| compound | space group | case | functional | result |
|---|---|---|---|---|
| α-O₈P₂Sr₃ | R3̄m, No. 166 | +2% strain along [112̄0], no Poisson relaxation | MACE-MPA-0+D3(BJ) (machine-learned potential) | strain-induced change in total energy 2.268 meV/atom; uniaxial tensile stress (negative in compression) 2.727 GPa |
| 2H-SnS2 | P-3m1 | -0.5% uniaxial strain along [1-100] | r²SCAN+D3(BJ) | strain-induced change in total energy 0.239 meV/atom; uniaxial tensile stress (negative in compression) -0.637 GPa |
| cubic LaAlO3 | Pm-3m | +2% biaxial strain in the (111) plane | r²SCAN | strain-induced change in total energy 12.73 meV/atom; mean in-plane stress (negative in compression) 9.062 GPa |
| indium aluminum nitride In₂AlN₃ | Cmc2₁, No. 36 | -3% strain along [010], no Poisson relaxation | RPBE | strain-induced change in total energy 9.351 meV/atom; uniaxial tensile stress (negative in compression) -7.008 GPa |
| SSe₃W₂ | - | nanosheet, under an in-plane biaxial strain of -2% | GFN1-xTB (tight binding) | strain-induced change in total energy 10.19 meV/atom; mean in-plane 2D stress (positive = tensile) -2.762 N/m |
| A15 Nb3Os | Pm-3n | -1% uniaxial strain along [001] | SevenNet-l3i5 (machine-learned potential) | strain-induced change in total energy 0.852 meV/atom; uniaxial tensile stress (negative in compression) -1.572 GPa |
| β-silicon nitride | P6₃/m, No. 176 | uniaxially strained by +1.6% along [0001] | SevenNet-l3i5 (machine-learned potential) | strain-induced change in total energy 3.765 meV/atom; uniaxial tensile stress (negative in compression) 7.021 GPa |
| delafossite CuLaO₂ | R3̄m, No. 166 | -1.5% (0001) biaxial strain | MACE-MPA-0 (machine-learned potential) | strain-induced change in total energy 4.395 meV/atom; mean in-plane stress (negative in compression) -2.532 GPa |